{"compound": "Ti2Fe4BeAl", "space_group": "P4/mmm", "system": "(112) surface", "method": "r²SCAN", "E_vac − E_F [eV]": 4.24}
{"compound": "iridium ditelluride", "space_group": "No. 164", "method": "r²SCAN", "crystallographic density D_x [g/cc]": 9.88, "energy above the convex hull of competing phases [meV atom⁻¹]": 37, "atomisation energy per atom [eV per atom]": 4.20, "density of states at the Fermi level [per eV per atom]": 0.60, "experimental value": "density 10.3 g/cm³ (X-ray density)"}
{"compound": "AlV4O8", "space_group": "No. 160", "system": "element: O", "method": "r2SCAN+U", "energy to create one oxygen vacancy on a crystal facet [eV]": 4.57}
{"compound": "Li3OF", "space_group": "No. 221", "method": "TDDFT on the F centre (PBE0, in an embedded cluster)", "TDDFT ⟨E_abs⟩ of the F center [eV]": 5.09, "position of the lowest-energy component of the F-center band from time-dependent DFT [eV]": 5.09, "F-centre absorption band splitting by time-dependent density functional theory [eV]": 0.00}
{"compound": "Hf5Si3B", "space_group": "No. 193", "method": "r²SCAN", "crystallographic density D_x [g/cc]": 10.91, "energy above the convex hull of competing phases [meV atom⁻¹]": 68, "atomisation energy per atom [eV per atom]": 6.59, "density of states at the Fermi level [per eV per atom]": 0.57}
{"compound": "Fe10Ga3Sb4", "space_group": "No. 176", "method": "r²SCAN", "crystallographic density D_x [g/cc]": 7.95, "energy above the convex hull of competing phases [meV atom⁻¹]": 115, "atomisation energy per atom [eV per atom]": 3.82, "density of states at the Fermi level [per eV per atom]": 0.51}
{"compound": "TiOs3Si2(10-13) slab", "space_group": "No. 164", "method": "r²SCAN", "surface energy [J/m^2]": 2.48}
{"compound": "W2P", "space_group": "No. 129", "method": "DFT-LDA", "bulk modulus B [GPa]": 281}
{"compound": "Ta9S16", "space_group": "No. 164", "method": "r2SCAN+rVV10", "net magnetic moment μ [μ_B/atom]": 0.00}
{"compound": "Al2GeSe4", "space_group": "No. 166", "method": "r2SCAN+rVV10", "formation energy per atom [eV per atom]": -0.70}
{"compound": "RbCu(OH)4", "space_group": "C2/m", "method": "diffusion Monte Carlo on cohesion (with LDA's fixed nodes)", "atomisation energy per atom calculated with diffusion QMC [eV per atom]": 3.42}
{"compound": "BaCu9Al4", "space_group": "No. 140", "method": "r²SCAN", "shear modulus G [GPa]": 40, "elastic modulus [GPa]": 105}